Simulation summary

Crystal & Space group & System & Functional & Result \\
\hline
trigonal NaFeO$_{6}$I & P312, trigonal & under 5 GPa & r2SCAN+SOC & highest spin moment of any atom 1.791 μB; maximum absolute local orbital moment 0.006 μB \\
tetragonal Ba$_{2}$CuSi$_{2}$O$_{7}$ & P-42$_{1}$m, tetragonal & under 4 GPa & r2SCAN0 & highest spin moment of any atom 0.820 μB \\
AmO2 & Fm-3m & +0.75% biaxial strain in the (001) plane & PBEsol+SOC & highest spin moment of any atom 4.855 μB; maximum absolute local orbital moment 1.635 μB \\
NpBr3 & P63/m & +1.6% biaxial strain in the (0001) plane & r2SCAN-L & highest spin moment of any atom 3.957 μB; strain energy per atom 0.837 meV atom⁻¹; mean biaxial stress (tension positive) 0.461 GPa \\